Simulation summary

When PbVO3 in P4mm (ferromagnetic) is calculated with LDA+U, the magnetic moment is 0.20 μB per atom.

When LiTiV2O6 in Cm (-0.8% biaxial strain in the (100) plane) is calculated with PBE+U, the magnetic moment is 0.30 μB per atom.

When Mn2Te3 in R-3 is calculated with AM05, the magnetic moment is 0.00 μB per atom.

We ran PBEsol+U on BiFeO3 (bismuth ferrite) in Pm-3m and found that its magnetic moment is 1.00 μB per atom. Measurements on BiFeO3 (perovskite) find a saturation moment per atom of 0.01 μB (in a saturating field, 5 K, weak ferromagnetism of canted antiferromagnet, epitaxial film, SQUID magnetometry).